Calculated properties

Compound & System & Theory & Remark & Result \\
\hline
initially bare monoclinic HfO2(-111), then modified (O replaced by 2 Cl: 5.3 per nm²) & recoil ejection of HfCl3 from the surface, kick along the outward normal to the group HfCl3 as a whole, which has 3 Hf-Cl bonds to the surface and whose Hf lies 1.59 Å below the highest atom, 1.31 nm² cell at 0 K, one trajectory after a recoil of 1.694 eV, the departing fragment being the kicked atoms with any ligands that hung on them, less any that have broken away & r²SCAN molecular dynamics & may be off, as the trajectory didn't conserve energy well & surface-normal kinetic energy of the escaping fragment at 53.04 fs 1.00 eV; surface-normal kinetic energy of the escaping fragment at 155.04 fs 0.11 eV; surface-normal kinetic energy of the escaping fragment at 371.03 fs 0.10 eV; surface-normal kinetic energy of the escaping fragment at 572.03 fs 0.09 eV \\
α-cristobalite SiO2(101) with 4.9 F per nm², then modified (O replaced by 2 F: 3.7 per nm²) & recoil ejection of SiF3 from the surface, kick along the outward normal to the group SiF3 as a whole, which has 1 Si-O bond to the surface and whose Si lies 1.02 Å below the highest atom, 1.63 nm² cell at 0 K, one trajectory after a recoil of 10.96 eV, the departing fragment being the kicked atoms with any ligands that hung on them, less any that have broken away & r²SCAN molecular dynamics & - & surface-normal kinetic energy of the escaping fragment at 192.45 fs 0.62 eV; surface-normal kinetic energy of the escaping fragment at 240.45 fs 0.39 eV \\